When Ga2PtZr in Pnma, #62 is calculated with PBEsol (remark: without LO-TO splitting), the highest optical phonon frequency at Γ is 260 1/cm.